At the r2SCAN on r2SCAN+rVV10 geometries level, a surface Si atom (bonded to 3 Si, and to Cl of the adsorbate; 3.1 Å below the adsorbate-free surface's top heavy atom) beside reacted ClF3 (split into Cl (on Si) and 3 × F (on Si)) on Si(100)-(2×1) with two Cl atoms per dimer, one at each end (coverage = 0.85/nm2) (remark: other products may be lower) shows a net Bader charge of the silicon atom in the ground state of 0.62 e and a net Bader charge of the core-ionized silicon atom, core-hole charge included of -0.53 e.
At the DFT-r2SCAN level, a Sn–S defect pair (Sn_Si–S_O) in alpha-quartz SiO₂ in #154 (charge state 0) shows a net atomic charge from Bader analysis for one Si atom 3.9 Å from the center of the defect of 3.22 e and a net atomic charge from Bader analysis for one Si atom 4.0 Å from the center of the defect of 3.23 e.